formula  space group  case  functional  remark  result  expt.
trigonal dititanium carbide(11-20) slab  R-3m, #166  4.6 Å thin film  LDA  -  surface energy per unit area 3.42 J/m²  -
HgGeSb2  R3m, #160  Si replacing Sb (Si_Sb) (next to 3 Ge and 1 Hg), doped with 25% silicon  PBEsol  -  lattice parameter along the a axis 4.213 Å; lattice parameter c 22.49 Å; avg. dopant–NN distance (4 neighbors) 2.519 Å; change in cell volume per atom -8.963 %  -
actinium dihydride  Fm-3m, #225  -  PBEsol  -  electronic density of states near the Fermi level (within about 0.2 eV) 0.300 states/eV per atom; average electron speed at the Fermi level 5.697 10⁵ m/s  -
LaYTa2O8  C2, #5  -  r2SCAN  -  lattice parameter along the a axis 7.114 Å; unit-cell edge length b 11.22 Å; lattice parameter c 5.106 Å  -
ordered In0.5Al0.5P  P-4m2, #115  neutral vacant P site (Va_P), cell size N_atoms = 32  RPBE  doubtful  total magnetization of the cell 1 μ_B  -
NaScZn4N4  P2/m  -  PET-OMAD-S (machine-learned potential)  without LO-TO splitting  top zone-centre optical mode 581 cm^-1  -
CsRbCl2  P4/mmm  -  PBEsol  -  lattice parameter along the a axis 4.760 Å; lattice parameter c 6.731 Å  -
ordered Hf0.5Zr0.5N(11-20) slab  P-6m2, #187  4.7 Å thin film  r2SCAN  -  surface energy per unit area 2.64 J/m²  -
Cs2PtH3F3(1 1 0) slab  Fmm2, #42  12.4 Å thin film  LDA  doubtful: it includes the strain energy of another functional's geometry  surface energy per unit area 0.20 J/m²  -
PtNiGe2  Pmc21  (010) surface, 18.2 Å film  PBE  -  workfunction 4.69 eV  -
Au2InGa2(0001) slab  P6_3/mmc, #194  12.8 Å thin film  r2SCAN  doubtful  workfunction 4.17 eV  -
lithium bismuthate  R-3c, #167  -  r2SCAN  -  volume 11.9 Å³ per atom  -
ordered ZnS0.6Se0.4  Cm, #8  -  r2SCAN  -  calculated largest eigenvalue gap in the neighborhood of the Fermi level 2.162 eV; calculated energy gap between occupied and unoccupied states 2.162 eV  -
gallium(III) oxide  -  (0001) film, roughly 9 Å in thickness, outermost Ga sites occupied by Y  PBE  -  ionization potential (IP) 2.64 eV  -
corundum-type indium(III) oxide(0001) slab  R-3c, #167  7.3 Å thin film  PBE+D3(BJ)  -  conduction band minimum below the vacuum level 5.04 eV  In2O3 (Ia-3): electron affinity = 4.5 eV
PtSSe  P-3m1, #164  Bi replacing Pt (Bi_Pt), 1-in-8 replacement  LDA  doubtful: it includes the strain energy of another functional's geometry  substitution energy E_sub 1.32 eV  -
AgLiCl2  R-3m  (10-10) surface, 8.6 Å film  r2SCAN  -  ⟨d_NN⟩ 2.432 Å; separation of the film's two opposite outermost atomic planes 9.085 Å; minimum interatomic distance 2.235 Å  -
ordered Hg2Sn0.5Ge0.5Se4  C2, #5  -  PBE  -  orientationally averaged effective hole mass (harmonic average) 0.145 m0; formation energy referenced to the I-4 phases of Hg2SnSe4 and Hg2GeSe4 2.311 meV per atom  -
LaYNb2O8  P2, #3  -  PBE  -  mean bond length at the Nb site for 6-fold coordination 2.048 Å  -
NiFe(10-11) slab  R-3m, #166  6.4 Å thin film  PBEsol  -  surface energy per unit area 2.58 J/m²  -
TiTaSi4(0 1 0) slab  Amm2, #38  3.6 Å thin film  AM05  doubtful: it includes the strain energy of another functional's geometry  surface energy per unit area 2.34 J/m²  -
W2MoSi6  C222  -  PBEsol  -  volume 13.3 Å³ per atom  -
Ba6SnSiO10  I-42m  -  MACE-MPA-0+D3(BJ) (machine-learned potential)  -  volume 18.0 Å³ per atom  -
Sr2HfSnO6  I4/m  (100) surface, 5.6 Å film  LDA  -  ionization potential (IP) 5.70 eV  -
chalcopyrite zinc tin phosphide(1 1 0) slab  I-42d, #122  8.0 Å thin film  PBE  -  conduction band minimum below the vacuum level 4.32 eV  ZnSnP2 (chalcopyrite, I-42d): electron affinity = 4.25 eV
CdMnTe2  P3m1  (11-20) surface, 4.5 Å film  HSE06  not the ground state  highest spin moment of any atom 4.498 μ_B  -
In3Se2S  Cm, #8  -  rev-vdW-DF2  -  orientationally averaged effective hole mass (harmonic average) 0.136 m0  -
magnesium phosphide  P-3m1, #164  -  HSE06@PBE  -  calculated E_g^dir 2.607 eV  Mg3P2 (Ia-3): band gap = 1.6 eV (approximate value)
Ta2NbC3  C2/m, #12  -  PW91  doubtful: it includes the strain energy of another functional's geometry  formation energy -0.69 eV/atom  -
TiCrC2  R-3m  (10-10) surface, 5.1 Å film  PBEsol  doubtful  workfunction 4.41 eV  -
Pd2AgSn2(11-20) slab  P3m1, #156  8.9 Å thin film  r2SCAN  doubtful  electronic density of states near the Fermi level (within about 0.2 eV) 0.347 states/eV per atom  -
LiAuI4  P2_1/c, #14  sheet, 2L  PBE+D3(BJ)  -  m_e* 1.55 m0  -